Simulation summary

Formula; Space group; Case; Functional; Remark; Result
α-Al2O3; -; calcium incorporated on the aluminum sublattice adjacent to germanium incorporated on the aluminum sublattice, in the q = 0 charge state; DFT-r2SCAN; such values missed their lab check; "mean initial-state O 1s binding energy shift of 3 atoms at 1.6 Å from the defect centre, relative to the pristine crystal 0.12 eV; mean initial-state O 1s binding energy shift of 3 atoms at 2.8 Å from the defect centre, relative to the pristine crystal -0.84 eV; mean initial-state O 1s binding energy shift of 3 atoms at 2.9 Å from the defect centre, relative to the pristine crystal 0.61 eV; mean initial-state O 1s binding energy shift of 2 atoms at 4.6 Å from the defect centre, relative to the pristine crystal -0.34 eV"
mixed Br/F-terminated Si(100)-(2×1), made from the one-Br-per-dimer-atom surface by replacing 5.1 Br per nm² with F; -; removal of one surface atom as SiF4(g), in-plane supercell area: 1.18 nm2; r2SCAN+rVV10; "not checked against measurements; an upper bound"; energy cost of removal at the easiest site found, with any ligands abstracted from the surface 4.53 eV
adsorbate-free (100) surface of Si0.5Ge0.5 with p(2×2)-ordered tilted dimers; -; "C atom (in C8H13Pt; bonded to H and 2 C; C-C 1.37 to 1.45 Å) of reacted Pt(MeCp)Me3 (split into C8H13Pt (on Ge and Si) and CH3 (on Si)), surface coverage 0.82 nm⁻²"; r2SCAN on r2SCAN+rVV10 geometries; "one random arrangement of the alloy; other products may be lower"; ground-state q_Bader(C) -0.08 e
WSe2 (2H polytype, P63/mmc) containing 6.7×10²⁰ O atoms per cm³ on 2.08% of its Se lattice sites; -; periodically doped bulk layered solid, neutral dopants, cell held at the pristine r2SCAN+rVV10 size and shape, no spin-orbit interaction; LAK on r2SCAN+rVV10 geometries; not checked against measurements; "E_V(doped) − E_V(undoped) with the host cores aligned 0.039 eV; band-unfolding weight of the VBM state 97 %; VBM weight on O 1.2 %; change in CBM energy due to doping, with the host atom cores as reference 0.038 eV; unfolded spectral weight of the conduction band minimum 96 %; O share of the CB edge 0.3 %"
gallium zinc oxide (amorphous, 5 Ga per 1 Zn); -; "O atom (bonded to 2 Ga and 1 Zn; 2.89 Å from the defect) at an O vacancy holding two H (charge +2; as one H on metal and a hydroxyl; the missing O was bonded to 3 Ga; nearest metals Ga at 1.9 Å, Ga at 2.0 Å, Ga at 2.1 Å, Zn at 3.0 Å and Ga at 3.1 Å)"; DFT-r2SCAN; "not checked against measurements; a learned potential made the glass; without the cell's charged background, about 0.2 eV higher per unit of positive charge; with the core hole its sign may differ"; "O 1s BE shift (initial state only) vs. mean O BE of the defect-free film -0.34 eV; initial-state O 1s core-level binding energy shift relative to the same atom in the defect-free structure 0.30 eV"
fluorinated m-ZrO2(-111) with 18.0 F/nm²; -; "reaction Zr* + F* + Htfac(g) → Zr(tfac)* + HF(g) (tfac = trifluoroacetylacetonate) at a top Zr atom (originally bonded to 6 F; already out on the surface, 6.4 Å from its lattice site), rebuilt surface, 1.33 nm² simulation cell"; rev-vdW-DF2//r2SCAN+rVV10; "not checked against measurements; the surface has many rebuilt forms, and lower ones may exist; the surface is metastable, as it has a lower form"; reaction energy of the ligand's uptake -0.71 eV
single Co atom adsorbed on Rh(110); -; -; DFT-PBEsol; -; "adatom–Rh bond length (shortest) at the lowest-barrier diffusion transition state 2.29 Å; transition-state height above the clean surface's topmost atom, for the lowest-barrier hop 1.03 Å; q_Bader at the saddle point of the easiest hop 0.29 e; magnitude of the adatom's Hirshfeld magnetic moment (spin only) at the easiest hop's transition state 2.09 μ_B"
polar orthorhombic (Pca21) ZrO2 with Ge on 3.12% of the cation sites and Ce on 3.12% of the cation sites; -; cell relaxed to zero stress, single Zr30GeCeO64 SQS, all units switched together through Pbcm, oxygen penetrating the cation planes; DFT-r2SCAN; "the same calculation in r2SCAN+rVV10 missed its lab check; real films switch at far lower fields"; "theoretical intrinsic coercivity from the steepest slope of the polarization-reversal path, forward 15.1 MV/cm; E_c (intrinsic, max. path slope, backward) 15.3 MV/cm"
polar orthorhombic (Pca21) HfO2 with Mg on 6.25% of the cation sites and W on 6.25% of the cation sites; -; no applied stress, one quasirandom Hf28Mg2W2O64 supercell, lowest-energy route found for polarity inversion of 32 f.u., path unconstrained; r2SCAN+rVV10; -; "cell volume per cation at the saddle point 33.07 Å3; calculated energy gap (at the transition state) 3.17 eV"
Ni(CH2CHCH2)2 adsorbed on Ni/Si-terminated NiSi(111) precovered with 7.8 Ni per nm²; -; 1.16 nm² cell; RPBE//rev-vdW-DF2; "the same calculation in rev-vdW-DF2 missed its lab check on clean surfaces; an adsorbed state may be short-lived; it binds differently on the clean surface"; change in E_ads with respect to the pristine surface (positive = less strongly bound) -0.51 eV
gas-phase protolysis YCp3 + N2H4 → Y(NH2NH)Cp2 + CpH; -; -; transition-state theory with Eckart tunneling on PBE0-D3(BJ)//ωB97X-D3(BJ); the same calculation in ωB97M-V missed its lab check on rates; "log10(k_∞/cm³ molecule⁻¹ s⁻¹) at 100 °C -20.2; log10(k_∞/cm³ molecule⁻¹ s⁻¹) at 200 °C -18.8; log10(k_∞/cm³ molecule⁻¹ s⁻¹) at 300 °C -17.9; log10(k_∞/cm³ molecule⁻¹ s⁻¹) at 400 °C -17.3"
one V atom on free-standing monolayer 1T-ZrS2 with two S vacancies, one in each face and as close as they can be; -; where it lands, in a periodic sheet of 46 atoms; HSE06+rVV10 on r2SCAN+rVV10 geometries; -; "highest occupied level relative to vacuum on the atom side -5.35 eV; lowest unoccupied level relative to vacuum on the atom side -4.84 eV"
HBr/m-WO3(001) at a coverage of 0.9 HBr per nm², starting from the clean surface; -; in-plane supercell area: 1.08 nm2; r2SCAN+rVV10; -; broken backbonds per supercell 0
hydroxylated m-HfO2(-111) with terminal and bridging OH coverages of 2.3 and 2.3 nm⁻²; -; "surface Hf atom (bonded to 6 O, and to Cl of the adsorbate; 1.8 Å below the adsorbate-free surface's top heavy atom) beside intact adsorbed SiMe2Cl2, surface coverage 0.76 nm⁻²"; HSE06 ΔSCF on r2SCAN+rVV10 geometries; "its lab check passed, but had no case like this; partly dissociated, with a bond stretched by over 18%; at best metastable, as a reacted form is lower; less sure for a transition metal in a compound"; Hf 4f7/2 binding energy shift relative to the substrate peak 0.09 eV
dissociation of adsorbed O3 into adsorbed O2 and O on CH2CHCH2-precovered Ir(211) (1.8 CH2CHCH2 per nm²); -; periodic surface cell of 1.09 square nanometres; harmonic transition-state theory on RPBE//rev-vdW-DF2; "a stray imaginary mode, so a lower structure may lie near; an adsorbed state may be short-lived; it may split as it lands; no saddle, as the path falls straight to the products"; "decadic logarithm of the forward rate coefficient in s⁻¹ at 200 °C 12.1; decadic logarithm of the forward rate coefficient in s⁻¹ at 300 °C 12.1; decadic logarithm of the forward rate coefficient in s⁻¹ at 400 °C 12.1"
quartz (SiO2); P3_221; gallium incorporated on the silicon sublattice adjacent to a copper interstitial defect, charge -1, spin 1/2, about C1 symmetry, nucleus: Ga with 4 O at 1.77 to 1.85 Å, part of the defect, 2.82 Å from the atom with the most spin; PBEsol on HSE06 geometries; this charge is never the stable one; "⁶⁹Ga quadrupole coupling constant 25.5 MHz; Voronoi spin population of the atom 0.003 electrons"